{"compound": "low-density non-crystalline InGaZnO4 (mass density 5.53 g/cm³)", "system": "Zn atom (neighbours O at 1.87, 1.92 and 1.98 Å; nearest metal In at 2.68 Å; 2.61 Å from the defect) at an O vacancy holding one H (charge 0; as H on metal; the missing O was bonded to 2 In, 1 Ga and 1 Zn; nearest metals Ga at 1.8 Å, In at 2.0 Å, In at 2.5 Å, Zn at 2.6 Å and In at 3.2 Å)", "method": "HSE06 on r2SCAN geometries", "remark": "not checked against measurements; a learned potential made the glass; the isotropic part lacks core polarization; this form is never the stable one in HSE06", "isotropic part of the ⁶⁷Zn hyperfine interaction [MHz]": 85.0, "principal ⁶⁷Zn hyperfine coupling constant of smallest magnitude [MHz]": 73.0, "⁶⁷Zn HFC tensor principal value of intermediate magnitude [MHz]": 78.0, "⁶⁷Zn hyperfine tensor eigenvalue of greatest magnitude [MHz]": 104}
{"compound": "niobium nitride (NbN)", "space_group": "P-6m2, no. 187", "system": "Ga_i center", "method": "DFT-r2SCAN", "q_Bader(Ga) [e]": 0.37, "μ(Ga) [μ_B]": 0, "V_rel [Å³]": 17.5, "minimum Ga-N distance [Å]": 1.87, "minimum Ga-Nb distance [Å]": 2.39}
{"compound": "reaction Ru(chd)(CO)3* → Ru(chd)(CO)2* + CO* on Al-terminated RuAl(100) precovered with 1.2 chd per nm²", "system": "1.61 nm² cell, chd: 1,3-cyclohexadiene", "method": "harmonic transition-state theory on optB88-vdW//rev-vdW-DF2", "remark": "the same calculation in rev-vdW-DF2 missed its lab check on clean surfaces' barriers; the saddle has no imaginary mode on a rigid slab; DFT didn't follow the whole path; may be too fast, as any rise to the separated fragments isn't counted", "log10 k_fwd (s⁻¹) at 200 °C": 1.9, "log10 k_fwd (s⁻¹) at 300 °C": 3.8, "log10 k_fwd (s⁻¹) at 400 °C": 5.1}
{"compound": "β-ZrF4(-111)", "system": "ligand transfer F* + HCOOH → HCOO* + HF, which hands HCOO to a top Zr atom (originally bonded to 6 F), 1.80 nm² cell", "method": "rev-vdW-DF2//r2SCAN+rVV10", "remark": "r2SCAN+rVV10 missed its lab check on barriers; the barrier may be largely the molecule's release from another site; the product has a lower form; the saddle may be that of another motion", "overall activation energy with desorption included, taken as the largest climb from any state to a later one [eV]": 1.64}
{"compound": "Ge(100)-(2×1), with one OH and one H on each dimer, and every OH on the same side of the row", "system": "recoil ejection of GeH from the surface, kick along the outward normal to the group GeH as a whole, which has 3 Ge-Ge bonds to the surface and whose Ge lies 2.12 Å below the highest atom, 1.28 nm² cell at 0 K, one trajectory after a recoil of 8.223 eV", "method": "r2SCAN molecular dynamics", "greatest atomic displacement in the substrate at the instant the recoiling GeH escapes [Å]": 1.80}
{"compound": "amorphous In-Ga-Zn oxide (In:Ga:Zn = 3:1:1)", "system": "O vacancy holding one H (charge 0; as H on metal; the missing O was bonded to 2 In and 2 Zn; nearest metals Zn at 1.8 Å, In at 2.1 Å, Zn at 2.5 Å, In at 2.5 Å and Zn at 3.7 Å)", "method": "DFT-HSE06", "remark": "not checked against measurements; a learned potential made the glass; a separate and much higher structure than the next lower charge's; it may ionize in a larger cell", "relative energy E_rel (zero at the mean of the two neighboring charge states, positive for a never-stable form) [eV]": 2.08}
{"compound": "cyclo[CCCH2CHCCHCH2CH]* + * → cyclo[CCCHCH2CHCCHCH]* + H* over Pt(111)", "method": "rev-vdW-DF2", "remark": "this method missed its lab check", "activation energy (Ea) relative to the adsorbed reactant state [eV]": 1.05}
{"compound": "TaBr5 adsorbed on Al-terminated Al3Ta(110) precovered with 17.9 Ta per nm²", "system": "surface cell area 1.4 nm²", "method": "rev-vdW-DF2", "remark": "an adsorbed state may be short-lived; it may split as it lands", "total net Bader charge summed over the adsorbate atoms [e]": -1.71, "adsorption-induced work function change [eV]": 0.57, "largest harmonic frequency of the adsorbed species [1/cm]": 185}
{"compound": "beta-Ga2O3", "space_group": "C2/m", "system": "Li on Ga's site next to Sn on Ga's site, charge -1, on the Ga site with 6 O at 1.94 to 2.07 Å, atom: O with 1 Ga at 1.80 Å, 1 Sn at 1.97 Å and 1 Li at 2.07 Å, 2.0 Å from the defect", "method": "DFT-r2SCAN", "ground-state q_Bader(O) [e]": -1.29, "change in O Bader charge relative to the perfect crystal [e]": 0.01}
{"compound": "ordered Hf0.5Zr0.5O2", "space_group": "Pc, no. 7", "system": "Y_Hf–Al_Hf center, polar orthorhombic phase, Hf and Zr in alternate (001) planes, charge -1, spin 1/2, about C1 symmetry, nucleus: O with 1 Al at 1.99 Å, 1 Hf at 2.06 Å, 1 Zr at 2.21 Å and 1 O at 2.29 Å, 2.29 Å from the atom with the most spin", "method": "DFT-HSE06", "remark": "this charge is never the stable one", "isotropic hyperfine parameter a for ¹⁷O [MHz]": -51.9, "anisotropic part b of the ¹⁷O hyperfine interaction (A∥ = a_iso + 2b) [MHz]": -40.9, "quadrupolar coupling constant χ of oxygen-17 [MHz]": -3.03, "asymmetry parameter η": 0.31, "local spin population from Voronoi analysis [electrons]": 0.246, "PAW-sphere s spin population of the atom [electrons]": 0.008}
{"compound": "V_O + S near the interface of a-Al2O3 on a-InGaZn4O7", "system": "in the amorphous Al2O3, 0.2 Å away from interface 1", "method": "DFT-HSE06", "remark": "one site in one model; shallow levels aren't counted; the passivant doesn't stay bonded at the defect; includes a wider rearrangement of the stack; a more oxidized form may be more stable; a charge that is stable in HSE06 wasn't tried in r2SCAN", "stable charge state at the VBM of amorphous InGaZn4O7 [e]": 6}
{"compound": "amorphous In-Ga-Zn oxide (In:Ga:Zn = 1:1:2)", "system": "Zn atom (bonded to 3 O and 1 H; to 4 O without the defect; 1.88 Å from the defect) at an O vacancy with one H 3.4 Å away (charge -1; as H on metal; the missing O was bonded to 1 Ga and 3 Zn; the metals nearest to the vacant site are Zn at 1.5 Å, Ga at 1.6 Å, Zn at 2.8 Å, Zn at 3.3 Å and Zn at 3.4 Å)", "method": "DFT-r2SCAN", "remark": "such values missed their lab check; a learned potential made the glass; metals trap two of the electrons, and in HSE06 such forms are almost never as stable as charge +1", "electric quadrupole interaction constant C_Q(⁶⁷Zn) [MHz]": 34.8, "electric field gradient asymmetry parameter": 0.07}
{"compound": "cleavage of the SiH2-Si back bond (the Si-Si bond) by aqueous HF and H3O⁺ on an edge of a ten-atom Si cluster capped with H, representing a Si(100) face", "system": "direct mechanism with no adduct intermediate, 3 additional explicit waters, preformed etchant complex at 1 mol/L", "method": "ωB97M-V/SMD//B3LYP-D4", "remark": "this method missed its lab check", "gas-phase ΔEel part of the activation Gibbs energy at 25 °C [kJ mol⁻¹]": 123.5, "implicit solvation contribution to the free energy barrier at 25 °C [kJ mol⁻¹]": -53.4, "ZPE part of the Gibbs barrier (25 °C) [kJ mol⁻¹]": 3.9, "ΔH‡_thermal (25 °C, excl. ZPE) [kJ mol⁻¹]": 1.5, "entropy correction (-TΔS) to the Gibbs activation energy at 25 °C [kJ mol⁻¹]": 53.5}
{"compound": "4H-silicon carbide", "system": "Be_C center, 4H polytype, charge -1, spin 1/2, on the quasi-cubic site of C, about Cs symmetry, nucleus: Be with 4 Si at 1.97 to 2.02 Å, part of the defect and with the most spin", "method": "PBEsol on HSE06 geometries", "⁹Be isotropic hyperfine interaction constant a [MHz]": -4.22, "axial component b of the beryllium-9 hyperfine tensor (A∥ = A_iso + 2b) [MHz]": -4.92, "quadrupole interaction constant eQV_zz/h for ⁹Be [MHz]": 1.18, "local spin population from Voronoi analysis [electrons]": 0.287}
{"compound": "gaseous GaF3(CO)", "system": "name: carbonyltrifluorogallium", "method": "G0W0@ωB97X-D3(BJ)//ωB97X-D3(BJ)", "IE of occupied level 1, numbered from the top with degenerate levels merged [eV]": 14.5}
{"compound": "Si vacancy near the interface of nitridated SiO2 with the polar faces of 4H-SiC", "system": "5.8 Å into the 4H-SiC from interface 1, the Si face, (0001), of 4H-SiC against nitrided SiO2, at a site bonded to 4 C", "method": "DFT-r2SCAN", "remark": "one site in one model; one charge is only metastable; the same calculation in HSE06 missed its lab check", "(-2/-3) charge transition level above the VBM of 4H-SiC [eV]": 2.73}
{"compound": "a Ga vacancy with added 3 H near the interface of amorphous SiO2 on amorphous InGaZnO4", "system": "2.6 Å into the amorphous InGaZnO4 from interface 1", "method": "HISS", "remark": "one site in one model; includes a wider rearrangement of the stack; the same calculation in HSE06 missed its lab check", "defect level (+2/0) above EV of a-InGaZnO4 [eV]": 1.39}
{"compound": "scandium trialuminide (Al3Sc)", "space_group": "Pm-3m, no. 221", "system": "L1₂ structure, superimposed hydrostatic pressure of 4 GPa, [100] tension, other stresses relaxed, stress and strain relative to the pressurized cell", "method": "DFT-PBEsol", "true stress at 1% elongation [GPa]": 2.01, "true stress at 2.5% elongation [GPa]": 4.87, "true stress at 5% elongation [GPa]": 9.09, "true stress at 7.5% elongation [GPa]": 12.6, "true stress at 10% elongation [GPa]": 15.2, "true stress at 12.5% elongation [GPa]": 16.6}
{"compound": "solid Ni(tmeda)(acac)2", "system": "molecular crystal, space group Pc, 2 formula units per primitive cell", "method": "rev-vdW-DF2", "lowest optical phonon frequency at Γ [1/cm]": 32}
{"compound": "wurtzite AlN", "space_group": "P63mc", "system": "Ca on Al's site next to Ti on Al's site, in its lowest form at each charge", "method": "DFT-HSE06", "remark": "its two charges lie on unlike sites or axes; not checked against measurements", "(+/0) charge transition level above the VBM [eV]": 0.54, "shift per unit pressure of the (+1/0) defect level measured from the valence band edge, ET − EV [meV/GPa]": 0, "pressure coefficient of EC − ε(+1/0) [meV/GPa]": 44}
{"compound": "corundum (alumina)", "system": "Mn_i center, ground-state configuration along the migration path", "method": "DFT-HSE06", "remark": "a rival form or path lies close; not checked against measurements", "V_rel (q = +1, EF = VBM) [Å³]": 9.4, "trace of the relaxation volume tensor for q = +1, EF at the CBM [Å³]": 17.6}
{"compound": "loss of one O atom from adsorbed MoO2F2 to the Mo(110) surface, leaving MoOF2* and O*, at a NH precoverage of 10.7 per nm²", "system": "surface cell area 1.12 nm²", "method": "optB88-vdW//rev-vdW-DF2", "remark": "the same calculation in rev-vdW-DF2 missed its lab check on clean surfaces' barriers; the layer rearranges into a higher form than its reference, and a lower one may exist; the barrier may be too high, as the path starts above the reactants' lowest state; the saddle has no imaginary mode on a rigid slab; the saddle is mainly another motion than the bond's breaking", "activation energy (Ea) relative to the adsorbed reactant state [eV]": 0.73}
{"compound": "the reaction MoO2Br2* + SiH3* → MoO2Br* + SiH3Br* on Mo/Si-terminated tetragonal MoSi2(110)", "method": "optB88-vdW//rev-vdW-DF2", "remark": "this method puts whole depositions too far uphill", "ΔEr (each adsorbed species calculated separately) [eV]": 0.22}
{"compound": "Ga-Zn-O in the amorphous phase (Ga:Zn at. ratio 1:1)", "system": "Zn atom (with a share of the trapped electrons; neighbours O at 1.90, 2.03 and 2.11 Å; nearest metal Ga at 2.43 Å; 2.58 Å from the defect) at an O vacancy holding one H (charge -1; as H on metal; the missing O was bonded to 1 Ga and 3 Zn; nearest metals Zn at 1.7 Å, Zn at 1.9 Å, Ga at 2.2 Å, Zn at 2.6 Å and Ga at 3.2 Å)", "method": "r2SCAN ΔSCF", "remark": "not checked against measurements; a learned potential made the glass; metals trap two of the electrons; without the cell's charged background, about 0.2 eV higher per unit of positive charge", "Zn 2p XPS binding energy shift vs. the mean over Zn atoms in the defect-free film [eV]": 0.07}
{"compound": "In-Ga-O in the amorphous phase (In:Ga at. ratio 1:2)", "system": "In atom (bonded to 5 O; 2.44 Å from the defect) at interstitial H (charge +1; as a hydroxyl; nearest metals Ga at 2.3 Å, In at 2.4 Å, In at 2.6 Å, Ga at 2.7 Å and In at 2.9 Å)", "method": "DFT-r2SCAN", "remark": "such values missed their lab check, which had only other elements; a learned potential made the glass", "¹¹⁵In nuclear quadrupole coupling constant (C_Q) [MHz]": -186, "electric field gradient asymmetry parameter": 0.81}
{"compound": "Co diffusion along the coincidence interface of Cu(111) with two sheets of 2H-MoS2", "system": "matched at 19:12 surface cells, rotated by 6.6°, MoS2 strained by -0.2% and -0.2%", "method": "r2SCAN+rVV10", "remark": "the same calculation in r2SCAN missed its lab check; an idealized interface", "substitutional Co energy relative to the most stable Co site there [eV]": 0.00, "energy of the Co–vacancy complex on Cu sites above the most stable Co configuration there [eV]": 0.39, "Co interstitial(cy) energy relative to the Co ground-state configuration there [eV]": 0.39}
{"compound": "monoclinic HfO2(001) after fluorination, with 7.6 F atoms/nm² in bridge sites", "system": "O atom (bonded to H and C, and to Hf of the surface; donating an H bond to O) of intact adsorbed iPrOH, adsorbed at a surface density of 0.95 × 10¹⁴ per cm²", "method": "PBEsol ΔSCF on r2SCAN+rVV10 geometries", "remark": "its lab check passed, but had no case like this; one of several forms of this termination; the surface is metastable, as it has a lower form", "O 1s BE (vs. E_vac of the adsorbate-free surface, one-point calibration to experiment) [eV]": 538.86, "XPS chemical shift of O 1s from the substrate component [eV]": 2.34}
{"compound": "O(2×2)/Ru(0001) surface with hcp-site O at 1/4 ML coverage", "system": "C atom (bonded to 3 H and Zn; one of 2 alike) of intact adsorbed ZnMe2, adsorbed at a surface density of 0.99 × 10¹⁴ per cm²", "method": "PBEsol ΔSCF on r2SCAN+rVV10 geometries", "remark": "its lab check passed, but had no case like this; at best metastable, as a reacted form is lower", "C 1s BE (vs. EF, one-point calibration to experiment) [eV]": 282.84}
{"compound": "rutile GeO2", "space_group": "P42/mnm", "system": "Ir on Ge's site, net spin 1 μB at charge 0 and 0 μB at charge -1", "method": "DFT-HSE06", "remark": "such values missed their lab check", "reorganisation energy λ for q = 0, starting at the q = -1 equilibrium geometry [eV]": 0.75, "Huang-Rhys parameter for charge state 0, from the relaxed geometry of charge state -1": 9.2, "effective vibrational energy ħΩ of the charge 0 state along the 0/-1 configuration coordinate [meV]": 75, "reorganisation energy λ for q = -1, starting at the q = 0 equilibrium geometry [eV]": 0.75, "Huang-Rhys parameter for charge state -1, from the relaxed geometry of charge state 0": 9.2, "effective vibrational energy ħΩ of the charge -1 state along the 0/-1 configuration coordinate [meV]": 75}
{"compound": "tantalum carbide (TaC)", "space_group": "Fm-3m, no. 225", "system": "cadmium impurity atoms dissolved, Δμi ≤ 0 and vacancy E_f ≥ 0 as the only bounds on the rich limits, no limits from other compounds", "method": "optB86b-vdW on r2SCAN geometries", "remark": "not checked against measurements", "equilibrium interstitial diffusion activation energy Q in the Ta-rich limit, measured from its lowest-energy site [eV]": 10.39, "equilibrium interstitial diffusion activation energy Q in the C-rich limit, measured from its lowest-energy site [eV]": 10.99}
{"compound": "bare MgO(100)", "system": "ordered monolayer of C6H6O (R-OH → RO* + H*, R = phenyl, H* on a surface anion)", "method": "r2SCAN+rVV10 on rev-vdW-DF2 geometries", "remark": "this kind of calculation missed its lab check; at one density or more, protons moved, so the layer isn't quite the equation's product", "surface coverage that minimizes the energy per molecule (out of 3.25, 3.79 and 4.55) [molecules/nm²]": 3.25}
{"compound": "H-covered InN(000-1)", "system": "reaction Mg(C5H5)2(g) + H* → MgC5H5* + C5H6(g) (exchange with a surface group; the molecule's C atom bonds to the surface group's H atom, and the rest of the molecule stays on the surface) at a surface N atom, H on three top atoms in four, 1.30 nm² cell", "method": "HSE06-D3(BJ)//r2SCAN+rVV10", "remark": "not checked against measurements; a lower path may exist; the saddle may be that of another motion", "ΔE‡ (from the adsorbed state) [eV]": 1.54, "ETS relative to separated reactants [eV]": 0.16, "energy barrier of the reverse surface reaction, from adsorbed products [eV]": 0.11, "overall reaction barrier, maximum energy rise from any state to a subsequent state, including product desorption [eV]": 1.54}